DFT results

Calculations on the reaction HCOOH* → CHOH* + O* on Rh(111) precovered with 1.9 (EtCp) per nm² (1.57 nm² cell) with optB88-vdW//rev-vdW-DF2 (remark: the same calculation in rev-vdW-DF2 missed its lab check on clean surfaces' barriers; the clean surface's cell may differ in width) yield a transition-state energy relative to that on the clean surface, both referenced to the gas phase of -0.10 eV.

With DFT (r2SCAN), we obtain for a substitutional P dopant (P_Mo) in Mo [Im-3m, No. 229] (108 atoms in the defect-free supercell) a partial charge on phosphorus from Bader analysis of -1.01 e, a minimum P-Mo distance of 2.72 Å, a displacement of P from the ideal lattice site of 0.00 Å, a P coordination number (CN) of 8, a relaxation volume of -3.9 Å³ and an isotropic part of the elastic dipole tensor of -6.7 eV.

With DD-r²SCAN + one-dimensional multiphonon theory with HSE06 coupling, we obtain for a Mn-for-Ti substitution (Mn_Ti) in rutile TiO2 [P4_2/mnm, No. 136] (spin magnetic moments of 4 and 5 μB in charge states -1 and -2, respectively) (remark: depends on the cell's size; the host also self-traps holes; from an extrapolated curve; other routes probably dominate; such values missed their lab check badly, and real capture can be far faster) a σp(T = 300 K) for direct multiphonon capture of a hole at a defect of charge -2 of 3.6e-23 cm².

Calculations on the band of the free N-H stretch of hydrogen-bonded NH2 bonded to Si (one mode per cell) at the reacting site after the step N-HfCl2(NH2)* + NH3 → N-HfCl(NH2)2* + HCl (earlier: HfCl4 binds at N-H and loses Cl as HCl, then NH3 replaces the grafted group's Cl with NH2, releasing HCl) on β-Si3N4(0001) with 6.0 NH2 and 6.0 NH per nm² (1.5 nm² cell) with DFT (PBEsol) (remark: not checked against measurements; the product may have lower forms) yield a surface-normal component of the infrared intensity per cell of 1.9 km/mol.